DFT results

Within PBEsol, VPt2Si3 in Pmc2_1 ((001) in-plane biaxial strain of +1.2%) is found to have a density of states within about 0.4 eV of the Fermi level of 0.368 states/eV per atom, an energy relative to the unstrained cell of 4.353 meV/atom and a mean in-plane stress, positive in tension of 4.141 GPa.
Sr2TiMnO6 in P4/mmm (P4/mmm atomic arrangement with 33% mixed pairs) was studied in PBE (remark: doubtful), where its density of states within about 0.4 eV of the Fermi level equals 0.096 states/eV per atom and its spin polarisation near the Fermi level equals 79.15 %.
Within LDA, CoCd3O4 in Pm (remark: doubtful) is found to have a density of states within about 0.4 eV of the Fermi level of 0.440 states/eV per atom.
Within PBE, MoSnO4 in Cmmm (applied [010]–[100] shear of +2.4%) is found to have a density of states within about 0.4 eV of the Fermi level of 0.407 states/eV per atom, a largest spin moment on one atom of 1.469 μB, an energy relative to the unstrained cell of 0.866 meV/atom and a shear stress of 0.947 GPa.
Within optB88-vdW, Cd8SnSiGe2 in I4/mmm is found to have a density of states within about 0.4 eV of the Fermi level of 0.255 states/eV per atom.
Zr5TiN6 in Pmmm was studied in AM05, where its density of states within about 0.4 eV of the Fermi level equals 0.351 states/eV per atom.
Within PBEsol, MnGa4 in Im-3m (remark: doubtful) is found to have a density of states within about 0.4 eV of the Fermi level of 0.366 states/eV per atom.
Ti5SiC6 in P31m was studied in PBEsol, where its density of states within about 0.4 eV of the Fermi level equals 0.116 states/eV per atom.
W2CoPtP2 in Pmn21 (-1.5% biaxial strain in the (001) plane, other dimensions held) was studied in PBE, where its density of states within about 0.4 eV of the Fermi level equals 0.604 states/eV per atom, its energy relative to the unstrained cell equals 10.79 meV/atom and its mean in-plane stress, positive in tension equals -8.731 GPa.
HfTi3Se5O3 in Pmm2 (at p = 6 GPa) was studied in PBEsol, where its density of states within about 0.4 eV of the Fermi level equals 0.246 states/eV per atom.
Sn3Sb2Te6 in C2/m ((010) biaxial strain, ε∥ = +1.5%, ε⊥ = 0) was studied in PBEsol, where its density of states within about 0.4 eV of the Fermi level equals 0.350 states/eV per atom, its energy relative to the unstrained cell equals 4.542 meV/atom and its mean in-plane stress, positive in tension equals 1.520 GPa.
Within r²SCAN+rVV10, TaMoTe4 in P-3m1 (remark: doubtful) is found to have a density of states within about 0.4 eV of the Fermi level of 0.395 states/eV per atom.